Computed values

When Ag solute atom in the [001]-tilt Σ5 (310) symmetric grain boundary of bcc Mo (one solute atom per 0.78 nm²) is calculated with r2SCAN (remark: this method missed its lab check), the segregation energy at the preferred site with respect to the substitutional position in bulk Mo (negative = exothermic) is -0.73 eV.
When Cl at the coincidence interface of Mo(110) with Ti-terminated TiN(111) (substituting on the most open Mo site, one solute atom per 0.98 nm², matched at 14:13 surface cells, rotated by 0.8°, TiN strained by 0.2% and -2.7%) is calculated with r2SCAN (remark: not checked against measurements; an idealized interface, with no sites tried inside the TiN), the E_seg relative to a substitutional site in bulk Mo (negative if bound) is -1.62 eV.